Simulation summary

gaseous silicon tetrachloride (SiCl4), Cl atom (bonded to Si; one of 4 alike), free molecule by all-electron r2SCAN ΔSCF on r2SCAN+rVV10 geometries → core-level Cl 2p3/2 binding-energy shift (relative to Cl bonded to H in gaseous HCl) -0.64 eV
monoclinic hafnium oxide, aluminum–tungsten complex (Al_{Hf}–W_{Hf}), charge +1, atom: Al with 6 O at 1.85 to 2.16 Å, part of the defect by PBEsol ΔSCF on r2SCAN geometries (remark: such values missed their lab check, which had only other elements) → core-level Al 2p binding-energy shift (relative to Al on Hf's site at charge -1) 0.28 eV
wurtzite GaN (P63mc), Be on Ga's site next to a vacancy of Ga, charge -2, spin 1, about C1 symmetry, nucleus: Ga with 4 N at 1.92 to 1.96 Å, 5.23 Å from the atom with the most spin by r2SCAN on HSE06 geometries (remark: the isotropic part lacks core polarization; in a test radical the isotropic part was over 25% off the all-electron value) → isotropic ⁶⁹Ga hyperfine coupling a -50.3 MHz, axial ⁶⁹Ga hyperfine coupling b (A∥ = a + 2b) 0.53 MHz
gaseous Nb(SiMe3)Cl4⁺, doublet, rearranged, cation of: tetrachloro(trimethylsilyl)niobium by ωB97X-D3(BJ) → Hirshfeld charge on the Nb atom 0.73 e, least positive Hirshfeld charge on one Cl atom -0.10 e, most positive Hirshfeld charge on one Cl atom 0.02 e, Hirshfeld spin population on the Nb atom 0.78, lowest Hirshfeld spin population on one Cl atom 0.02, highest Hirshfeld spin population on one Cl atom 0.09
In adatom on single-layer 1T-PtSe₂ by transition-state theory on rev-vdW-DF2 with r2SCAN+rVV10's prefactor (remark: the same calculation in r2SCAN+rVV10 missed its lab check on barriers) → rate per path of hopping in the easiest direction (25 °C) 9.9e+09 s⁻¹, rate per path of hopping in the easiest direction (100 °C) 2.7e+10 s⁻¹
HF₂⁻-induced splitting of GeH₂F-SiH₃ (SiGe model cluster) at its Ge–Si bond under aqueous conditions, microsolvated by 3 additional waters, etchant at 1 mol L⁻¹, second alternative to the lowest-energy path found, associative mechanism by DLPNO-CCSD(T)/CBS//B3LYP-D4 plus ωB97M-V/SMD solvation (remark: this method missed its lab check; rough, as a constrained structure stands in for a saddle; ωB97M-V's barriers for Ge and SiGe are far above those from measured etch rates) → Gibbs energy barrier at 25 °C (largest rise from the reactants or any minimum reached first) 168.6 kJ/mol
zinc-blende ZnS (F-43m), N on S's site, net spin 0 μB at charge +1 and 1 μB at charge 0 by DD-r2SCAN (remark: it has rearranged away from the named sites; one vibration describes it poorly; such values missed their lab check) → effective phonon energy (charge +1, along the +1/0 configuration coordinate) 44 meV, Huang Rhys factor (charge 0, from the geometry of charge +1) 120, effective phonon energy (charge 0, along the +1/0 configuration coordinate) 30 meV, emission width at 0 K (electron capture at charge +1) 0.23 eV
amorphous phase of In-Ga-Zn-O with 1:4:1 cation stoichiometry, O atom (bonded to 1 In and 2 Ga; 3.61 Å from the defect) at an O vacancy holding one H (charge +1; as H on metal; the missing O was bonded to 1 In and 2 Ga; nearest metals Ga at 2.0 Å, In at 2.1 Å, Ga at 2.2 Å, Ga at 3.1 Å and In at 3.6 Å) by LAK on r2SCAN geometries (remark: such values missed their lab check; a learned potential made the glass) → quadrupole coupling C_Q of ¹⁷O 4.25 MHz
rutile SnO2 (P42/mnm), Al on Sn's site next to Al on Sn's site, charge 0, spin 1, about C1 symmetry, nucleus: Sn with 6 O at 2.05 to 2.21 Å, 2.21 Å from the atom with the most spin by DD-PBE0 on HSE06 geometries → net spin on the atom (in its Voronoi cell) -0.007 electrons
CH₃NCH₂ adsorbed on the Si-terminated Mo₃Si(110) surface precovered with 11.8 Si atoms/nm², periodic surface cell of 1.35 square nanometres by rev-vdW-DF2 (remark: this method missed its lab check on clean surfaces) → adsorption energy (negative if bound) -1.91 eV, change in adsorption energy from the clean surface (positive if weaker) -0.23 eV
H-covered AlN(000-1), reaction AlCH3(g) + H* → AlH(CH3)* (insertion in a surface bond) at a surface N atom, H on three top atoms in four, 1.00 nm² cell by r2SCAN+rVV10 (remark: its k-points omit Γ, so the gap may be too wide) → highest occupied level of the slab (before the step, relative to vacuum) -4.28 eV, lowest unoccupied level of the slab (before the step, relative to vacuum) -0.69 eV
InAlP₂ in space group P-4m2 doped to 3.4×10²⁰ cm⁻³ with O on the P sublattice (1.56% of sites), non-SOC calculation, ordered alloy host at its undoped r2SCAN lattice constants, periodic neutral impurity array by r²SCAN (remark: not checked against measurements) → computed mean energy of the lowest majority-spin impurity band in the gap (above the valence band edge) 0.46 eV, computed bottom of the lowest majority-spin impurity band in the gap (above the valence band edge) 0.26 eV, computed top of the lowest majority-spin impurity band in the gap (above the valence band edge) 0.52 eV, filling of the lowest majority-spin impurity band in the gap 100 %, share on O of the lowest majority-spin impurity band in the gap 11 %, share on O's neighbors of the lowest majority-spin impurity band in the gap 40 %
inward diffusion of O at the Sc-terminated ScSi(010) surface, axes c < a < b, 1.7 O atoms/nm², from its most stable site up to 2.15 Å deep to that 2.15 to 4.3 Å deep by RPBE + harmonic transition-state theory on rescaled rev-vdW-DF2 geometries and vibrations (remark: not checked against measurements; run without spin, though it may be magnetic) → log10 of the rate constant in s⁻¹ (200 °C) 9.7, log10 of the rate constant in s⁻¹ (300 °C) 10.3, log10 of the rate constant in s⁻¹ (400 °C) 10.7
one adsorbed Ga atom on an Cu(100) substrate by r2SCAN+rVV10 → energy change on exchange with a surface atom 0.274 eV
rhodium silicide (Pnma, #62), scandium-for-rhodium substitution (Sc_{Rh}) by RPBE on r2SCAN geometries (remark: not checked against measurements) → solution energy (against bulk Sc and bulk Rh) 1.19 eV
cubic yttrium oxide (Ia3̄, #206), aluminum–hydrogen complex (Al_{Y}–Hᵢ), defect charge +2, S = 1/2, Y position (6 × O, d_avg = 2.28 Å), ~C1 point symmetry by HSE → net spin on all the Al atoms -0.01 electrons, net spin on all the H atoms 0.00 electrons, net spin on all the O atoms 1.03 electrons, net spin on all the Y atoms -0.03 electrons